Calculations on fluorine in an interstitial position neighboring a germanium substitutional on gallium in alpha-gallium nitride (charge +1, spin 1/2, about C1 symmetry, nucleus: Ga with 4 N at 1.95 to 1.97 Å, 2.65 Å from the atom with the most spin) with PBEsol on HSE06 geometries (remark: this charge is never the stable one; the isotropic part lacks core polarization) yield an isotropic ⁶⁹Ga hyperfine coupling a of -18.7 MHz and an axial ⁶⁹Ga hyperfine coupling b (A∥ = a + 2b) of 1.06 MHz.
Calculations on O on P's site next to Si on Ga's site in zinc-blende GaP [F-43m] (charge -1, spin 1/2, about C1 symmetry, nucleus: Ga with 3 P at 2.42 to 2.57 Å and 1 Ga at 2.81 Å, 2.81 Å from the atom with the most spin) with PBEsol on HSE06 geometries (remark: this charge is never the stable one; the isotropic part lacks core polarization) yield an isotropic ⁶⁹Ga hyperfine coupling a of 1441 MHz and an axial ⁶⁹Ga hyperfine coupling b (A∥ = a + 2b) of 12.3 MHz.
With DD-PBE0 on HSE06 geometries, we obtain for a native oxygen interstitial neighboring an indium substitutional on gallium in β-gallium oxide (charge -1, spin 1/2, on the Ga site with 6 O at a mean 2.00 Å, about C1 symmetry, nucleus: Ga with 6 O at 1.92 to 2.13 Å, 2.68 Å from the atom with the most spin) (remark: this charge is never the stable one; the isotropic part lacks core polarization) an isotropic ⁶⁹Ga hyperfine coupling a of -19.5 MHz and an axial ⁶⁹Ga hyperfine coupling b (A∥ = a + 2b) of -0.47 MHz.
Calculations on a nitrogen substitutional on arsenic neighboring gallium on the arsenic site in ZB gallium arsenide (charge +1, spin 1/2, about C1 symmetry, nucleus: Ga with 3 As at 2.43 to 2.45 Å and 1 Ga at 2.56 Å, 2.56 Å from the atom with the most spin) with PBEsol on HSE06 geometries (remark: the isotropic part lacks core polarization) yield an isotropic ⁶⁹Ga hyperfine coupling a of 213 MHz and an axial ⁶⁹Ga hyperfine coupling b (A∥ = a + 2b) of 46.8 MHz.